Q: What does RPBE on rescaled r²SCAN geometries give for F trapped at a vacancy in Au (Fm-3m) (remark: not checked against measurements; it has a very soft mode at the vacancy, so its vibrations are rough)?
A: The log10 of the vacancy-to-host-atom ratio at which half of the fluorine is trapped at 100 °C is -17.6, the log10 of the vacancy-to-host-atom ratio at which half of the fluorine is trapped at 400 °C is -10.4 and the log10 of the vacancy-to-host-atom ratio at which half of the fluorine is trapped at 800 °C is -7.1.

Task: estimate the r²SCAN+rVV10 result for GaN, layered hexagonal, buckling suppressed by constraint, cation-site dopants Ca (16.7%) and Hf (16.7%) (pinned to the wurtzite polymorph's (0001) surface mesh, biaxial in-plane strain of +2%, cation disorder from a single Ga32Ca8Hf8N48 SQS) (remark: not checked against measurements).
Answer: unit-cell dimension a 3.415 Å and c-axis lattice constant 4.819 Å

Q: What does RPBE//rev-vdW-DF2 give for the dissociation of WO2* into WO* and O* on the Si-terminated (112) surface of tetragonal WSi2 precovered with 16.9 Si/nm² (1.24 nm² of surface per periodic cell) (remark: the layer has a lower arrangement that the search missed; the surface itself rearranges; the top lies below the separated reactants or products)?
A: The transition-state energy referenced to the vapor-phase reactant is -3.67 eV and the difference in gas-referenced transition-state energy between the covered and clean surfaces (covered − clean) is -0.14 eV.

Q: What does PBEsol ΔSCF on r²SCAN+rVV10 geometries give for a C atom (in C2H5Zn; bonded to 3 H and C) of reacted ZnEt2 (split into C2H5Zn (on N) and C2H5 (on Si)) on clean β-Si3N4(10-10) surface (surface coverage 0.76 nm⁻²) (remark: its lab check passed, but had no case like this; other products may be lower)?
A: The C 1s BE (vs. E_vac of the adsorbate-free surface, one-point calibration to experiment) is 289.91 eV.

Q: What does DD-r²SCAN give for the P-vacancy pair (P_Si–Vac_Si) in α-quartz SiO2 (P3_221) (μ_tot(q = 0) = 1 μB, μ_tot(q = -1) = 0 μB, q = -1 in a metastable atomic configuration)?
A: The mass-weighted structural difference ΔQ = (Σ m_i ΔR_i²)^½ between charge states 0 and -1 is 6.72 amu^½ Å and the maximum atomic displacement between charge states 0 and -1 is 0.95 Å.

Q: What does HSE06 ΔSCF on r²SCAN+rVV10 geometries give for an F atom (bonded to In of the surface; one of 2 alike) of reacted SF6 (split into F3S (with no bond to the surface), 2 × F (on In) and F (on P)) on bare InP(110) (coverage 0.68 per nm²) (remark: not checked against measurements; other products may be lower)?
A: The F 1s BE shift (reference: F attached to S in SF6 vapor) is -6.06 eV.

Task: estimate the HISS result for O-site N in amorphous Ga-Zn mixed oxide ([Ga]:[Zn] = 1:1) (averaged over sites, Fermi level at E_C, chemical potentials from ½N2 and ½O2) (remark: a learned potential made the glass; not checked against measurements, and a related check on crystals missed).
Answer: E_f (q = +1) 6.88 eV and E_f (q = -1) 3.19 eV

Task: estimate the optB88-vdW//rev-vdW-DF2 result for the reaction Al(acac)(CH3)2* → Al(acac)(CH3)* + CH3* on Al-terminated Ni2Al3(10-11) (acac: acetylacetonate) (remark: the same calculation in rev-vdW-DF2 missed its lab check).
Answer: activation energy (E_a) relative to the adsorbed reactant state 0.44 eV and transition-state energy referenced to the vapor-phase reactant -2.43 eV

Q: What does HSE06 on r²SCAN geometries give for InAs (F-43m) with Sn on 3.12% of the As sites (5.6×10²⁰ cm⁻³) (periodic array of neutral dopants, at the undoped r2SCAN+rVV10 lattice, no spin-orbit coupling) (remark: not checked against measurements)?
A: The spectral weight of the band crossing E_F after unfolding is 64 %, the Sn character of the band at the Fermi surface is 15 % and the projected weight of the undoped band on the atom to be replaced, at the Fermi surface is 2.3 %.

Task: estimate the harmonic transition-state theory on optB88-vdW//rev-vdW-DF2 result for cleavage of fluorine from surface-bound SiH2F2, with SiH2F and F both staying adsorbed, on Mo5Si3(110) terminated by silicon (remark: the same calculation in rev-vdW-DF2 missed its lab check on barriers; it probably has a faster way to split).
Answer: log10 of the rate constant of the forward reaction in s⁻¹ at 200 °C -2.1, log10 of the rate constant of the forward reaction in s⁻¹ at 300 °C 0.5, log10 of the rate constant of the forward reaction in s⁻¹ at 400 °C 2.3, log10 of the reverse rate constant in s⁻¹ at 300 °C, per site at unit coverages -0.2 and log10 of the probability of reaction per surface impingement from the gas at 300 °C -6.9

Q: What does HSE06-D3(BJ)//r²SCAN+rVV10 give for the ligand transfer F* + Sn(acac)2 → acac* + SnF(acac), which hands acac to a top Zr atom (originally bonded to 5 F and 3 O) on fluorinated (-111) facet of m-ZrO2 carrying 18.0 F per square nanometre (simulation cell with a 1.33 nm² cross-section parallel to the surface) (remark: not checked against measurements; the starting site has a lower form; the surface is metastable, as it has a lower form)?
A: The lowest bound-state energy found, referenced to the separated reactants is -2.79 eV and the ΔE_rxn from the most strongly bound state found to the separated products is 2.01 eV.

Task: estimate the r2SCAN result for cerium-doped GeO2 in the rutile (P42/mnm) structure (Ce on 6.25% of Ge sites, 2.2×10²¹ Ce atoms per cm³) (periodic array of neutral dopants, at the undoped r2SCAN lattice, site symmetry mmm) (remark: not checked against measurements; another form is close in energy, and other methods may prefer it).
Answer: mean radius R_1 of the first coordination shell of Ce 2.129 Å, shortest Ce nearest-neighbor distance 2.128 Å, d_max(Ce–NN) 2.129 Å, Ce offset from the regular lattice position 0.00 Å, mean NN distance d_NN of the replaced atom (undoped host) 1.888 Å and average linear lattice strain if the cell were allowed to relax 1.401 %

Q: What does HSE06 on r²SCAN geometries give for an O atom (bonded to 2 In and 1 Ga; 3.07 Å from the defect) at an O vacancy with one H 3.5 Å away (charge -1; as H on metal; the missing O was bonded to 2 In and 1 Zn; the metals nearest to the vacant site are In at 1.6 Å, Zn at 1.7 Å, Zn at 1.8 Å, In at 3.6 Å and Zn at 4.0 Å) in amorphous indium gallium zinc oxide with an atomic ratio of In:Ga:Zn = 2:1:2 (remark: such values missed their lab check; a learned potential made the glass; metals trap two of the electrons, and in HSE06 such forms are almost never as stable as charge +1)?
A: The ¹⁷O C_Q is 3.81 MHz.

Q: What does HSE06 (relaxed in HSE06) give for an extra H₂O molecule, whole or dissociated into two OH groups, in amorphous Ga-Zn oxide (Ga:Zn = 5:1) (at a site beside a void where it rests at charge 0 as a whole molecule, with O bonded to Ga at 2.14 Å, Fermi level at the conduction band minimum, against water vapour) (remark: a learned potential made the glass; not checked against measurements, and a related check on crystals missed; without dispersion; one site in one model)?
A: The E_f (q = 0) is -0.10 eV.

Q: What does rev-vdW-DF2 give for a 3-atom Co cluster on the bare α-MoO3(010) surface (putative global minimum, unreacted with the surface) (remark: the same calculation in r2SCAN+rVV10 missed its lab check)?
A: The ΔE per atom relative to bulk metal is 1.16 eV and the cohesive energy per atom of the adsorbed cluster, including its bonding to the surface, vs. free atoms (positive = bound) is 4.01 eV.

Q: What does r²SCAN+rVV10 give for the etch step (*Ge)(*GeH)2GeH + H2(g) → (*GeH)2GeH2 + *GeH (H2 breaking the Ge-Ge back bond) on (110)-oriented germanium in which every top surface atom carries one H atom (computational cell spanning 1.36 nm² in the surface plane)?
A: The Ge···H distance in the TS, shorter of the two bonds that form is 1.93 Å, the transition-state Ge-H distance, longer of the two bonds made is 2.36 Å, the scissile H–H bond length in the transition-state geometry is 0.82 Å, the scissile Ge–Ge bond length in the transition-state geometry is 3.46 Å and the lower bound on the imaginary frequency of the transition state is 606 cm-1.

Task: estimate the RPBE on rescaled r²SCAN geometries result for the defect complex of Al_Si with off-centre C_Ni in NiSi (Pnma) (MnP-type structure, 96-site supercell, pair separation 2.02 Å, ideal site separation 2.26 Å, 1 shared host neighbour(s), C coordinated by 3 Si and 1 Ni) (remark: not checked against measurements; may include binding to the vacancy beside C; the interaction reaches far, so further shells and periodic images may matter).
Answer: pair binding energy (positive when binding is favorable) 0.224 eV

Task: estimate the r²SCAN molecular dynamics result for the recoil ejection of H from the surface of H-passivated Si(111) (one H per top Si) with 1.7 per nm² of supplementary H (single recoil event of 3.591 eV, outermost H knocked outward at 0° to the surface normal, 1 H-Si bond to the substrate, 1.15 nm² supercell at 0 K).
Answer: spin moment inside the atomic spheres of the hydrogen at 2.18 fs 0.00 μB, spin moment inside the atomic spheres of the hydrogen at 5.09 fs 0.00 μB, spin moment inside the atomic spheres of the hydrogen at 9.58 fs 0.32 μB and spin moment inside the atomic spheres of the hydrogen at 14.97 fs 0.36 μB

Task: estimate the PBEsol on HSE06 geometries result for the F-Y pair (F_O–Y_Zr) in HfZrO4 (Pc) (polar orthorhombic phase, Hf and Zr in alternate (001) planes, charge -1, spin 1/2, on the O site with 1 Hf and 2 Zr at a mean 2.11 Å, about C1 symmetry, nucleus: F with 1 Zr at 2.19 Å, 1 Hf at 2.21 Å and 1 Y at 2.34 Å, part of the defect, 2.19 Å from the atom with the most spin) (remark: this charge is never the stable one; in a test radical the isotropic part was over 25% off the all-electron value).
Answer: isotropic ¹⁹F hyperfine coupling constant -5.19 MHz and ¹⁹F dipolar hyperfine coupling T (A∥ = A_iso + 2T) 7.99 MHz

Task: estimate the r²SCAN with a full core hole result for an O atom (neighbours Ga at 1.93 Å (which has 4 O), In at 2.11 Å (5 O), In at 2.20 Å (5 O)) in a-InGaZnO4 (cooling rate 3 K/ps) (quenched structure 6, no defects, broadening of 1 eV, energy axis shifted so the ZnO peak matches experiment) (remark: such values missed their lab check; a learned potential made the glass).
Answer: energy position of peak 5 of 5 in the O K-edge X-ray absorption near-edge structure 546.4 eV

Q: What does ωB97X-D3(BJ) give for the bimolecular oxidative-addition reaction between Co(CH2CHCH2)(CO)2(g) and CH3CH2I(g) producing Co(CH2CHCH2)(C2H5)I(CO)2(g) (remark: the path may end in a higher isomer of the product)?
A: The molar reaction entropy Δ_rS at T = 298 K and p = 1 bar is -193.6 J/(mol K) and the change in zero-point energy on reaction is 8.5 kJ/mol.

Task: estimate the r²SCAN+rVV10 result for the band of the bend of SiH bonded to two Ge and Si (the higher in wavenumber of 2 such; one mode per cell) at the reacting site after the step BH3(g) → BH2* + H* (at the two atoms of one dimer (bare Si and bare Si)) on adsorbate-free Si0.25Ge0.75(001)-2×1 (cell covering 2.5 square nanometres) (remark: not checked against measurements; the product may have lower forms).
Answer: infrared intensity per cell for polarization perpendicular to the surface 0.0 km/mol

Task: estimate the HISS result for Ti on Si's site next to interstitial H in 4H-SiC (P63mc) (on the quasi-cubic site of Si, net spin 0 μB at charge +1 and 1 μB at charge 0) (remark: one charge is never the lowest (negative U)).
Answer: mass-weighted structural difference ΔQ = (Σ m_i ΔR_i²)^½ between charge states +1 and 0 2.79 amu^½ Å and maximum atomic displacement between charge states +1 and 0 0.63 Å

Task: estimate the r²SCAN on HSE06 geometries result for N on As's site next to interstitial H in zinc-blende GaAs (F-43m) (charge 0, spin 1/2, about C3v symmetry, nucleus: As with 4 Ga at 2.45 to 2.46 Å, 10.3 Å from the atom with the most spin, mean of 3 alike).
Answer: ⁷⁵As nuclear quadrupole coupling constant 1.86 MHz and site spin magnetisation (Voronoi-cell integration) 0.002 electrons